Simulation summary

Task: estimate the r²SCAN result for NiVO$_3$ (#2).
Answer: weighted surface energy of the Wulff shape 1.12 J m-2, relative area of the most exposed facet family in the Wulff construction 20 %, equilibrium crystal shape (ECS) flatness 1.27, elongation of the crystal's equilibrium form 1.03, sphericity of the equilibrium crystal shape 0.93 and formation energy of a 5 nm nanoparticle -1.968 eV per atom

Q: What does r2SCAN+rVV10 give for CaLaAsTe (#123) (face: (0 0 1))?
A: The weighted surface energy of the Wulff shape is 0.57 J m-2, the relative area of the most exposed facet family in the Wulff construction is 64 %, the equilibrium crystal shape (ECS) flatness is 1.14, the elongation of the crystal's equilibrium form is 1, the sphericity of the equilibrium crystal shape is 0.80 and the formation energy of a 5 nm nanoparticle is -1.638 eV per atom.